We ran r2SCAN+rVV10 and r2SCAN on wurtzite gallium antimonide and found that its elastic constant (C11) is 107 GPa, its elastic constant (C12) is 35.8 GPa, its elastic constant (C13) is 22.7 GPa, its elastic constant (C33) is 126 GPa and its elastic constant (C44) is 27.9 GPa.
We ran r2SCAN+U+rVV10 and HSE06 on chromium oxyhydroxide (CrO(OH)) in No. 160 and found that its elastic constant (C11) is 284 GPa, its elastic constant (C12) is 80.0 GPa, its elastic constant (C13) is 53.6 GPa, its elastic constant (C33) is 236 GPa, its elastic constant (C44) is 16.7 GPa and its elastic constant (C14) is -0.6 GPa.
We ran DFT (r2SCAN) on CuBSeS in No. 9 and found that its elastic constant (C44) is 78.3 GPa, its elastic constant (C55) is 77.3 GPa, its elastic constant (C66) is 45.5 GPa, its elastic constant (C15) is -7.2 GPa, its elastic constant (C25) is 5.0 GPa and its elastic constant (C35) is -2.4 GPa.
When BaSi₆N₈ in No. 44 is calculated with DFT (r2SCAN), the elastic constant (C11) is 299 GPa, the elastic constant (C12) is 96.1 GPa, the elastic constant (C13) is 87.0 GPa, the elastic constant (C22) is 348 GPa, the elastic constant (C23) is 71.4 GPa and the elastic constant (C33) is 392 GPa.
We ran DFT (r2SCAN) on α-LiGaSiO₄ and found that its elastic constant (C11) is 154 GPa, its elastic constant (C12) is 79.1 GPa, its elastic constant (C13) is 52.7 GPa, its elastic constant (C33) is 209 GPa, its elastic constant (C44) is 38.6 GPa and its elastic constant (C14) is 0.7 GPa.
We ran r2SCAN+rVV10 and HSE06 on Mg₃MnSe₄ in No. 31 and found that its elastic constant (C44) is 14.3 GPa, its elastic constant (C55) is 14.4 GPa and its elastic constant (C66) is 15.3 GPa.
When Ba₃V₂S₇ in No. 173 is calculated with r2SCAN+rVV10 and PBEsol+U, the elastic constant (C11) is 58.7 GPa, the elastic constant (C12) is 34.8 GPa, the elastic constant (C13) is 25.7 GPa, the elastic constant (C33) is 71.1 GPa and the elastic constant (C44) is 19.5 GPa.
When ZnMnGa₄Se₈ in No. 81 is calculated with r2SCAN+rVV10 and HSE06, the elastic constant (C16) is 1.2 GPa.
When CaAu₂F₁₂ in No. 5 is calculated with r2SCAN+rVV10 and r2SCAN, the elastic constant (C46) is -3.1 GPa.
When Mg4Se3S in Pmn21 is calculated with r2SCAN+rVV10 and r2SCAN, the elastic constant (C44) is 16.3 GPa, the elastic constant (C55) is 16.4 GPa and the elastic constant (C66) is 16.9 GPa.
When sodium manganese silicate (Na₂MnSiO₄) in No. 7 is calculated with r2SCAN+U and HSE06, the elastic constant (C11) is 116 GPa, the elastic constant (C12) is 46.2 GPa, the elastic constant (C13) is 62.0 GPa, the elastic constant (C22) is 118 GPa, the elastic constant (C23) is 74.1 GPa and the elastic constant (C33) is 114 GPa.
When Pb2TiO(SeO3)2ClF in P21 is calculated with DFT (r2SCAN), the elastic constant (C11) is 56.1 GPa, the elastic constant (C12) is 31.4 GPa, the elastic constant (C13) is 26.8 GPa, the elastic constant (C22) is 104 GPa, the elastic constant (C23) is 18.4 GPa and the elastic constant (C33) is 81.9 GPa.